Simulation summary

* zinc blende BN, Si dopant on a B site paired with the N vacancy, charge +1, spin 1/2, about Cs symmetry, nucleus: B with 3 N at 1.52 to 1.55 Å, with the most spin, mean of 2 alike: HSE nuclear quadrupole coupling constant of ¹¹B 0.83 MHz, asymmetry parameter of the electric-field-gradient (EFG) tensor 0.37, Voronoi spin population of the atom 0.286 electrons, local s-channel spin population (PAW-sphere projection) 0.029 electrons, net p-electron spin within the atom's projector augmented-wave sphere 0.151 electrons